r2SCAN+U gives LaCr3O6 in Cmcm (temperature: 600) (remark: without scattering by spins) a lattice thermal conductivity in its best direction at 600 K by the Boltzmann equation in r2SCAN+U of 12.57 W/(m K), a mean lattice thermal conductivity with one isotope of each element at 600 K by the Boltzmann equation in r2SCAN+U of 9.87 W/(m K), a lattice thermal conductivity along a at 600 K by the Boltzmann equation in r2SCAN+U of 10.61 W/(m K), a lattice thermal conductivity along b at 600 K by the Boltzmann equation in r2SCAN+U of 12.57 W/(m K) and a lattice thermal conductivity along c at 600 K by the Boltzmann equation in r2SCAN+U of 6.22 W/(m K). r2SCAN+U predicts that CrNbO4 in I41md (temperature: 600) (remark: without scattering by spins) has a lattice thermal conductivity in its best direction at 600 K by the Boltzmann equation in r2SCAN+U of 5.35 W/(m K), a mean lattice thermal conductivity with one isotope of each element at 600 K by the Boltzmann equation in r2SCAN+U of 4.87 W/(m K), a lattice thermal conductivity along a at 600 K by the Boltzmann equation in r2SCAN+U of 4.63 W/(m K), a lattice thermal conductivity along b at 600 K by the Boltzmann equation in r2SCAN+U of 4.63 W/(m K) and a lattice thermal conductivity along c at 600 K by the Boltzmann equation in r2SCAN+U of 5.35 W/(m K). r2SCAN+U predicts that MgCr2O4 in Fd-3m (temperature: 600) (remark: without scattering by spins) has a lattice thermal conductivity in its best direction at 600 K by the Boltzmann equation in r2SCAN+U of 24.06 W/(m K), a mean lattice thermal conductivity with one isotope of each element at 600 K by the Boltzmann equation in r2SCAN+U of 24.37 W/(m K), a lattice thermal conductivity along a at 600 K by the Boltzmann equation in r2SCAN+U of 24.06 W/(m K), a lattice thermal conductivity along b at 600 K by the Boltzmann equation in r2SCAN+U of 24.06 W/(m K) and a lattice thermal conductivity along c at 600 K by the Boltzmann equation in r2SCAN+U of 24.06 W/(m K). r2SCAN+U predicts that orthorhombic BeCr₂O₄ in #62 (temperature: 600) (remark: without scattering by spins) has a lattice thermal conductivity in its best direction at 600 K by the Boltzmann equation in r2SCAN+U of 21.88 W/(m K), a mean lattice thermal conductivity with one isotope of each element at 600 K by the Boltzmann equation in r2SCAN+U of 19.59 W/(m K), a lattice thermal conductivity along a at 600 K by the Boltzmann equation in r2SCAN+U of 16.50 W/(m K), a lattice thermal conductivity along b at 600 K by the Boltzmann equation in r2SCAN+U of 19.91 W/(m K) and a lattice thermal conductivity along c at 600 K by the Boltzmann equation in r2SCAN+U of 21.88 W/(m K).